According to GGA-PBEsol, CdZnS2 (cadmium zinc sulfide) (space group P3m1) (+3% biaxial strain parallel to (10-10), zero out-of-plane strain) (remark: doubtful) has a ΔE vs. the undeformed cell of 17.12 meV atom⁻¹.

At the PET-OMat-S (machine-learned potential) level, MgMn2S4 (space group Fd-3m) (-1.5% uniaxial strain along [110]) shows a ΔE vs. the undeformed cell of -4.916 meV atom⁻¹ and a longitudinal stress in uniaxial tension (+) or compression (−) of 2.299 GPa.

At the PET-OMAD-S (machine-learned potential) level, MgNa2GeO4 (space group C2/m) ((001) in-plane biaxial strain of -1.5%) shows a ΔE vs. the undeformed cell of 3.784 meV atom⁻¹ and a mean in-plane stress (negative in compression) of -4.047 GPa.

According to PET-OMat-S (machine-learned potential), rutile TiO2 (space group P42/mnm) (+0.75% biaxial strain in the (001) plane) has a ΔE vs. the undeformed cell of 1.298 meV atom⁻¹ and a mean in-plane stress (negative in compression) of 2.519 GPa.

According to r²SCAN+rVV10, graphite (carbon) (space group P63/mmc) ((0001) in-plane biaxial strain of -0.5%) has a ΔE vs. the undeformed cell of 2.075 meV atom⁻¹ and a mean in-plane stress (negative in compression) of -6.658 GPa.

At the MACE-MPA-0 (machine-learned potential) level, lithium niobite (LiNbO2) ((0001) in-plane biaxial strain of +1%) shows a ΔE vs. the undeformed cell of 2.864 meV atom⁻¹ and a mean in-plane stress (negative in compression) of 4.490 GPa.

At the PET-MAD-S 1.6+D3(BJ) (machine-learned potential) level, barium stannate (BaSnO3) (space group Imma) (+0.8% [001] uniaxial strain) (remark: doubtful) shows a ΔE vs. the undeformed cell of 0.684 meV atom⁻¹ and a longitudinal stress in uniaxial tension (+) or compression (−) of 1.985 GPa.

At the GGA-PBE level, wurtzite BP (space group P63mc) (-2% biaxial strain in the (0001) plane) shows a ΔE vs. the undeformed cell of 14.07 meV atom⁻¹ and a mean in-plane stress (negative in compression) of -9.925 GPa.

According to DFT-LDA, SrHfCu10 (space group P6/mmm) (+0.75% biaxial strain in the (10-10) plane) has a ΔE vs. the undeformed cell of 0.822 meV atom⁻¹ and a mean in-plane stress (negative in compression) of 1.486 GPa.

At the GGA-PBE level, InAlSb2 (space group R3m) (+6.75% shear strain between [11-20] and [0001]) shows a ΔE vs. the undeformed cell of 9.879 meV atom⁻¹ and a shear stress σ_s of 1.404 GPa.

According to DFT-LDA, a sheet of Ga4SeS3 (+1.6% uniaxial strain in its plane, at right angles to a shortest lattice vector) has a ΔE vs. the undeformed cell of 1.513 meV atom⁻¹ and a uniaxial membrane stress (negative in compression) of 1.227 N/m.

According to MACE-MPA-0 (machine-learned potential), PtCrO2 (platinum chromium oxide) (space group C2/m) (+2.4% [001] uniaxial strain) (remark: doubtful) has a ΔE vs. the undeformed cell of 6.685 meV atom⁻¹ and a longitudinal stress in uniaxial tension (+) or compression (−) of 8.029 GPa.

According to GGA-PBEsol, Sc5InN6 (scandium indium nitride) (space group C2/m) (+3% biaxial strain parallel to (001), zero out-of-plane strain) (remark: doubtful) has a ΔE vs. the undeformed cell of 28.79 meV atom⁻¹.

At the Tersoff (force field) level, GeSi7 (space group P-43m) (+2% [111] uniaxial strain) shows a ΔE vs. the undeformed cell of 4.168 meV atom⁻¹ and a longitudinal stress in uniaxial tension (+) or compression (−) of 3.281 GPa.

At the SevenNet-0 (machine-learned potential) level, SrFeNO2 (space group P4/mmm) (-1% biaxial strain in the (001) plane) shows a ΔE vs. the undeformed cell of 1.457 meV atom⁻¹ and a mean in-plane stress (negative in compression) of -1.987 GPa.

At the PET-OMat-S (machine-learned potential) level, intermetallic RuFe6 (space group C2/m) (+3% [010] uniaxial strain, lateral dimensions fixed) shows a ΔE vs. the undeformed cell of 8.222 meV atom⁻¹ and a longitudinal stress in uniaxial tension (+) or compression (−) of 7.252 GPa.

At the GGA-PBEsol level, 4H-silicon carbide (+4.5% biaxial strain parallel to (0001), zero out-of-plane strain) shows a ΔE vs. the undeformed cell of 71.55 meV atom⁻¹ and a mean in-plane stress (negative in compression) of 22.36 GPa.

At the Tersoff (force field) level, wurtzite SiGe (space group P63mc) (+3.6% biaxial strain in the (0001) plane, other dimensions held) shows a ΔE vs. the undeformed cell of 34.65 meV atom⁻¹ and a mean in-plane stress (negative in compression) of 6.699 GPa.

According to MACE-MPA-0 (machine-learned potential), intermetallic Mo7W (space group Im-3m) (-3% [001] uniaxial strain, lateral dimensions fixed) has a ΔE vs. the undeformed cell of 24.73 meV atom⁻¹ and a longitudinal stress in uniaxial tension (+) or compression (−) of -17.18 GPa.

According to MACE-MPA-0 (machine-learned potential), LaAg2 (space group Imma) (+3% biaxial strain in the (010) plane, other dimensions held) has a ΔE vs. the undeformed cell of 17.74 meV atom⁻¹ and a mean in-plane stress (negative in compression) of 3.534 GPa.

At the GGA-PBE level, Ga5P2As2Sb (space group R3m) (+3% biaxial strain parallel to (0001), zero out-of-plane strain) shows a ΔE vs. the undeformed cell of 18.06 meV atom⁻¹ and a mean in-plane stress (negative in compression) of 3.925 GPa.

According to MACE-MPA-0 (machine-learned potential), Cd4SeTe3 (space group P3m1) ((0001) in-plane biaxial strain of -1%) has a ΔE vs. the undeformed cell of 1.469 meV atom⁻¹ and a mean in-plane stress (negative in compression) of -0.676 GPa.

According to PBE+D3(BJ), 3R-MoSSe (space group R3m) (+1% [11-20] uniaxial strain) has a ΔE vs. the undeformed cell of 1.003 meV atom⁻¹ and a longitudinal stress in uniaxial tension (+) or compression (−) of 1.852 GPa.

At the PET-OMat-S (machine-learned potential) level, WMo3N4 (tungsten molybdenum nitride) (space group P3m1) (+1.6% biaxial strain parallel to (0001), zero out-of-plane strain) shows a ΔE vs. the undeformed cell of 12.93 meV atom⁻¹ and a mean in-plane stress (negative in compression) of 12.27 GPa.

According to CHGNet 0.3.0 (machine-learned potential), 4H-Mn2SrBaO6 ((0001) in-plane biaxial strain of +2%) (remark: not the ground state) has a ΔE vs. the undeformed cell of 5.306 meV atom⁻¹ and a mean in-plane stress (negative in compression) of 3.271 GPa.

According to SevenNet-0 (machine-learned potential), Mo2Nb2CN3 (space group P2/m) (-1% [010] uniaxial strain) has a ΔE vs. the undeformed cell of 0.572 meV atom⁻¹ and a longitudinal stress in uniaxial tension (+) or compression (−) of -1.706 GPa.

According to MEAM (force field), Pd (space group Fm-3m) (+0.5% uniaxial strain along [111]) has a ΔE vs. the undeformed cell of 0.217 meV atom⁻¹ and a longitudinal stress in uniaxial tension (+) or compression (−) of 0.945 GPa.

At the PET-OMAD-S (machine-learned potential) level, ZrSi2N4 (space group Pm) (+2% [100] uniaxial strain) shows a ΔE vs. the undeformed cell of 1.711 meV atom⁻¹ and a longitudinal stress in uniaxial tension (+) or compression (−) of 2.143 GPa.

According to PET-MAD-S 1.6+D3(BJ) (machine-learned potential), Li2HOI (space group Pnma) ([100]–[010] shear strain: +5.4%) (remark: doubtful: it relaxed to a cell whose proportions differ from the given one's by over 8%) has a ΔE vs. the undeformed cell of 0.415 meV atom⁻¹ and a shear stress σ_s of 0.199 GPa.

According to rev-vdW-DF2, MoSeTe (space group P-3m1) (+1.5% biaxial strain in the (0001) plane, other dimensions held) has a ΔE vs. the undeformed cell of 5.150 meV atom⁻¹ and a mean in-plane stress (negative in compression) of 2.557 GPa.

According to PET-OMAD-S+D3(BJ) (machine-learned potential), PZT 50/50 (Pb2ZrTiO6) (space group P4mm) ((001) in-plane biaxial strain of +1.6%) has a ΔE vs. the undeformed cell of 4.391 meV atom⁻¹ and a mean in-plane stress (negative in compression) of 3.416 GPa.

At the GGA-PBE level, Sn2ZrTiO6 (space group Pmm2) (+3% uniaxial strain along [001]) shows a ΔE vs. the undeformed cell of 0.957 meV atom⁻¹ and a longitudinal stress in uniaxial tension (+) or compression (−) of 0.692 GPa.